cubic TaZn2 (Fd-3m, No. 227) was studied in DFT-PBEsol, where its mean density of states in a window of roughly ±0.2 eV centred on EF equals 0.392 states/eV per atom, its modulus of rigidity (Hill average) equals 105.0 GPa, its Young's modulus (Voigt–Reuss–Hill average) equals 261.8 GPa, its c11 equals 316.2 GPa, its c12 equals 99.89 GPa and its c44 equals 103.0 GPa.

tetragonal Ag5Au2 (I4/mmm, No. 139) (under biaxial strain of +2% in the (100) plane) was studied in DFT-PBEsol (remark: doubtful: the k-mesh, or the interpolation on it, may be too coarse), where its mean density of states in a window of roughly ±0.2 eV centred on EF equals 0.250 states/eV per atom.

In5PAs4 (I4/mmm) was studied in DFT-PBEsol, where its mean density of states in a window of roughly ±0.2 eV centred on EF equals 0.521 states/eV per atom.

trigonal In3Ag2Co2Sb3 (P3m1, No. 156) was studied in LDA (VWN), where its mean density of states in a window of roughly ±0.2 eV centred on EF equals 0.563 states/eV per atom.